Calculated properties

RPBE//r²SCAN+rVV10 predicts that the reaction OH(surface) + 1/2 F2(g) → F(surface) + 1/2 O2(g) + 1/2 H2(g) on OH-terminated amorphous HfO2 (6.7 nm⁻² initially) after OH-to-F exchange of 1.7 nm⁻² (1.20 nm² cell) (remark: not checked against measurements; one patch of a glass that a learned potential made) has a ΔE_r averaged over coverage from 0 to this value of -1.03 eV.

r²SCAN+rVV10 gives the reaction NH3(g) → N(surface) + 3/2 H2(g) on N-covered Ge(100) at 12.5 N atoms/nm², starting from the clean p(2×2) buckled-dimer surface (1.28 nm² cell) (remark: this method missed its lab check on metals; a rebuilt layer, which a real surface needn't reach) a ΔE_r averaged over coverage from 0 to this value of 1.02 eV.

RPBE//r²SCAN+rVV10 gives the reaction OH(surface) + 1/2 Br2(g) → Br(surface) + 1/2 O2(g) + 1/2 H2(g) on GaN(0001) with a mixed termination of 75% Ga–OH and 25% Ga–H2O, after Br replaces 5.7 × 10¹⁴ OH per cm² (1.05 nm² cell) (remark: not checked against measurements; a rebuilt layer, which a real surface needn't reach; the polar slab has an unscreened field; the starting surface has a lower form) a ΔE_r averaged over coverage from 0 to this value of 1.49 eV.

r²SCAN+rVV10 predicts that the reaction HCl(g) → Cl(surface) + 1/2 H2(g) on initially bare Pt(111), after adsorbing 15.0 Cl per nm² (0.80 nm² cell) (remark: this method missed its lab check; a rebuilt layer, which a real surface needn't reach; r2SCAN+rVV10's magnetism here may be an artefact) has a ΔE_r averaged over coverage from 0 to this value of -0.21 eV.

HSE06//r²SCAN+rVV10 gives the reaction HBr(g) → Br(surface) + 1/2 H2(g) on Br-covered Si(100) at 13.5 Br atoms/nm², starting from the clean p(2×2) buckled-dimer surface (1.18 nm² cell) (remark: r2SCAN+rVV10 missed its lab check on metals; a rebuilt layer, which a real surface needn't reach) a ΔE_r averaged over coverage from 0 to this value of -0.96 eV.

RPBE//r²SCAN+rVV10 gives the reaction H(g) → H(surface) on clean Cu(110) surface after uptake of 8.4 H atoms/nm² (0.72 nm² cell) (remark: r2SCAN+rVV10 missed its lab check) a ΔE_r averaged over coverage from 0 to this value of -2.32 eV.

RPBE//r²SCAN+rVV10 predicts that the reaction OH(surface) + 1/2 F2(g) → F(surface) + 1/2 O2(g) + 1/2 H2(g) on β-Si3N4(0001) with 6.0 OH and 6.0 NH per nm², after replacing 0.7 OH per nm² by F (1.50 nm² cell) (remark: not checked against measurements; the starting surface has a lower form) has a ΔE_r averaged over coverage from 0 to this value of -0.76 eV.

rev-vdW-DF2//r²SCAN+rVV10 predicts that the reaction HCl(g) → HCl(surface, split or whole) on hydroxylated rutile SnO2(110), with 4.7 terminal OH and 4.7 bridging OH per nm², after adsorbing 3.1 HCl per nm² (1.29 nm² cell) (remark: not checked against measurements; sensitive to the slab's thickness) has a ΔE_r averaged over coverage from 0 to this value of -0.98 eV and a coverage-averaged reaction energy, 1.6 nm⁻² → this coverage of -0.88 eV.

r²SCAN+rVV10 predicts that the reaction 1/2 Br2(g) → Br(surface) on clean Mo(110) surface after uptake of 7.2 Br atoms/nm² (0.84 nm² cell) (remark: this method missed its lab check) has a ΔE_r averaged over coverage from 0 to this value of -2.88 eV and a coverage-averaged reaction energy, 4.8 nm⁻² → this coverage of -2.48 eV.

r²SCAN+rVV10 gives the reaction 1/2 H2(g) → H(surface) on clean Ni(100) surface after uptake of 25.0 H atoms/nm² (0.96 nm² cell) (remark: this method missed its lab check; a rebuilt layer, which a real surface needn't reach; its electronic state is in doubt) a ΔE_r averaged over coverage from 0 to this value of -0.39 eV and a coverage-averaged reaction energy, 16.6 nm⁻² → this coverage of 0.04 eV.

rev-vdW-DF2//r²SCAN+rVV10 gives the reaction NH3(g) → N(surface) + 3/2 H2(g) on clean Al(111) surface after uptake of 4.8 N atoms/nm² (0.83 nm² cell) (remark: r2SCAN+rVV10 missed its lab check; a rebuilt layer, which a real surface needn't reach) a ΔE_r averaged over coverage from 0 to this value of -0.75 eV.

RPBE//r²SCAN+rVV10 predicts that the reaction OH(surface) + 1/2 Br2(g) → Br(surface) + 1/2 O2(g) + 1/2 H2(g) on bixbyite In2O3(111) with 3.4 bridging OH nm⁻², after Br substitution of 0.6 OH nm⁻² (1.78 nm² cell) (remark: not checked against measurements) has a ΔE_r averaged over coverage from 0 to this value of 0.85 eV.